Cs3KTa3BiO12 [R-3m] | DFT (PBEsol) | V/N: 13.9 Å3/atom